Q: What does HSE give for an H interstitial near the Si$_3$N$_4$/GaN(1$\bar{1}$00) interface (host a-Si$_3$N$_4$, depth from interface 2: 1.3 Å, bonded neighbors: 1 N at q = +1, 1 Si at q = -1) (remark: one site in one model; shallow levels aren't counted; its depth differs with its charge)?
A: The stable charge across the gap of GaN is 1 e.

Q: What does HSE give for HfO$_2$/GaN(0001) interface with a nearby oxygen vacancy (amorphous HfO$_2$ on GaN(000$\bar{1}$) (N face), interface no. 2, 4.7 Å from the interface into the HfO$_2$, site with 3 Hf nearest neighbours) (remark: one site in one model; shallow levels aren't counted; a lower structure may be missing)?
A: The stable charge across the gap of GaN is 2 e.